Computed values

Compound & Symmetry & System & lab value & Theory & Calculated largest E$_g$ near the Fermi energy [eV] & Calculated occupied-unoccupied gap [eV] \\
\hline
SiGe & R-3m & C substituting for Ge, 1 in 14 & Si0.5Ge0.5 (alloy, amorphous): optical gap = 1.45 eV (film, hydrogenated a-Si,Ge:H, about 50 at.% Ge, glow discharge, Tauc plot) & r²SCAN & 0.707 & 0.707 \\